First-principles data

PtCuTe₄ [P2/m], V_Cu[0] center, 48-atom cell
functional: r2SCAN
density of states within about 0.4 eV of the Fermi level: 0.470 states/eV per atom

SrW₄O₁₂ [Im3̄m], Wᵢ[0] center, 34-atom cell, from the pure elements
functional: PET-MAD-S 1.6 (machine-learned potential)
remark: doubtful: the cell's symmetry or starting geometry may have kept it from a lower structure
formation energy: 5.64 eV

ordered Sc₃In₀.₅Ga₀.₅ [P4/mmm], Sn_Ga center, 1 in 4
functional: PBEsol
substitution energy: -0.50 eV

Sr₃NbTi₂O₉ [P3̄m1], S_O center (next to 2 Ti), 1 in 27
functional: BLYP
remark: doubtful: it includes the strain energy of another functional's geometry
substitution energy: 3.97 eV

La2Zn6Ge3 [P-62m], (10-10) surface, 19.7 Å film
functional: BEEF-vdW
work function: 3.47 eV

CaCo₂P₂ (100) [I4/mmm], 7.6 Å film
functional: r²SCAN+rVV10
remark: doubtful: it includes the strain energy of another functional's geometry
surface energy: 1.73 J/m²

B4CO4 [I-4], (110) surface, 8.1 Å film
functional: r2SCAN
surface energy: 1.22 J/m²

Hf₂VS₃Se₃ [Cm], sheet, 2 layers
functional: LDA
magnetic moment: 0.12 μB per atom

CsGaBr₄ (100) [Pnma], 12.2 Å film
functional: TASK
electron affinity: 2.20 eV

Ra₂MgMoO₆ [Fm3̄m], V_O[0] center, 30-atom cell
functional: r2SCAN
net spin moment of the cell: 1.997 μB
largest spin moment on one atom: 0.829 μB

Ag₂HgGeS₂Se₂ (110) [Fmm2], 5.8 Å film
functional: PBEsol
ionization energy: 5.76 eV

SrPt₂SnAs [P2₁/m]
functional: HSE06
remark: doubtful: it includes the strain energy of another functional's geometry
formation energy: -0.89 eV per atom

Ag₂Cu₅Al₅ [P3m1], Ni_Ag center (next to 9 Ag and 3 Cu), 1 in 8
functional: PBEsol
substitution energy: 0.40 eV

KCrOsO₆ [P312]
functional: LDA
remark: not the ground state
magnetic moment: 0.26 μB per atom

Mn₆GeGa [Amm2]
functional: r2SCAN
magnetic moment: 1.51 μB per atom

K₂Rh₂Se₃S [Cm]
functional: LAK
remark: doubtful: it includes the strain energy of another functional's geometry
energy of mixing from KRhSe2 and KRhS2 in the P-3m1 structure: 7.903 meV/atom

Fe7Co [I4/mmm]
functional: MACE-MPA-0 (machine-learned potential)
formation energy: -0.01 eV per atom

TiNb₃C₂N₂ [I4/mmm], V_Nb[0] center (next to 4 C and 2 N), 32-atom cell, from the pure elements
functional: r2SCAN
formation energy: 3.32 eV

Ag7Cu [P4/mmm], neutral Cu vacancy, 32-atom cell, Cu-rich
functional: r²SCAN+SOC
remark: doubtful: it includes the strain energy of another functional's geometry
formation energy: 0.40 eV

Na3WO4Cl [P4/nmm], P substituting for O, 1 in 16
functional: PBEsol
net spin moment of the cell: 1 μB
largest spin moment on one atom: 0.405 μB

BaAlSiF [P4/nmm], V_Si[0] center, 32-atom cell
functional: r²SCAN+rVV10
remark: doubtful: the moment doesn't fit the electron count, so bands are partly filled on this k-mesh
net spin moment of the cell: 0.889 μB
largest spin moment on one atom: 0.055 μB

Y₄Au₃Al [Pmm2], Zn_Au center (site 1 of 3), 1 in 12
functional: r2SCAN
substitution energy: 1.14 eV

TaW₃S₅Se₃ [Cm], V_S[0] center (site 5 of 5), 24-atom cell
functional: vdW-DF-cx
density of states within about 0.4 eV of the Fermi level: 0.344 states/eV per atom

Fe₅Al₆ [Immm]
functional: PBEsol
formation energy: -0.29 eV per atom

Ni₆SnGeSe₈ [Imm2]
functional: LDA
theoretical band gap: 0.00 eV

CaAl₂SiO₆ [Cc], Zn_Al center (4-fold site), 1 in 8
functional: PBEsol
net spin moment of the cell: 1 μB
largest spin moment on one atom: 0.326 μB

CaPdPtGe2 [P4/nmm], (100) surface, 8.6 Å film
functional: SG4
density of states within about 0.2 eV of the Fermi level: 0.561 states/eV per atom

Co₃PdNi₂ (112̄0) [P6̄m2], 3.8 Å film
functional: PBEsol+DMFT
theoretical band gap: 0.00 eV

LiMoOsAl [F4̄3m]
functional: PBEsol
density of states within about 0.2 eV of the Fermi level: 0.132 states/eV per atom
shear modulus (Hill average): 100.5 GPa
Young's modulus (Hill average): 258.4 GPa
elastic constant C11: 283.8 GPa
elastic constant C12: 159.9 GPa
elastic constant C44: 138.9 GPa

tetrataenite (FeNi), (110) slab, 5.2 Å film
functional: WC
theoretical band gap: 0.00 eV

Pu₂Pt (010) [Pnma], 8.2 Å film
functional: LDA
magnetic moment: 3.74 μB per atom

La₂ScGe₂ (100) [P4/mbm], 14.9 Å film
functional: LDA
density of states within about 0.2 eV of the Fermi level: 0.884 states/eV per atom